compound  space group  functional  theoretical least direct gap by G0W0 with spin-orbit coupling [eV]  theoretical excess of the least direct gap over the band gap by G0W0 with spin-orbit coupling [eV]
BaGaF5  P212121  G0W0 from r2SCAN (with r2SCAN's spin-orbit coupling added)  10.71  0.00
monoclinic strontium orthosilicate  -  G0W0 from r2SCAN (with r2SCAN's spin-orbit coupling added)  7.63  0.03
Al2 Ge1 N4 Zn1  I4̄2m, tetragonal  G0W0 from r2SCAN (with r2SCAN's spin-orbit coupling added)  4.61  0.02
Ag₂SiF₆ (silver fluorosilicate)  C2/m, monoclinic  G0W0 from r2SCAN (with r2SCAN's spin-orbit coupling added)  6.20  0.16
N6 W1 Zr3  Cmc2₁, orthorhombic  G0W0 from r2SCAN (with r2SCAN's spin-orbit coupling added)  2.84  0.31
Ca3MgS4  P4/mmm  G0W0 from r2SCAN  4.42  0.00
Be2 O5 Sr3  P2₁/c, monoclinic  G0W0 from r2SCAN (with r2SCAN's spin-orbit coupling added)  6.66  0.12
Mg1 N2 Zr1  R3̄m, rhombohedral  G0W0 from r2SCAN (with r2SCAN's spin-orbit coupling added)  3.19  1.06
Se1 Te4 Zn5  P3m1, trigonal  G0W0 from r2SCAN (with r2SCAN's spin-orbit coupling added)  1.49  0.00
As1 Ga1 In1 P1  R3m, rhombohedral  G0W0 from r2SCAN (with r2SCAN's spin-orbit coupling added)  0.68  0.00
NaSi (sodium silicide)  C2/c, monoclinic  G0W0 from r2SCAN  2.13  0.08
As1 Br6 Cs2 Na1  Fm3̄m, cubic  G0W0 from r2SCAN (with r2SCAN's spin-orbit coupling added)  4.36  0.24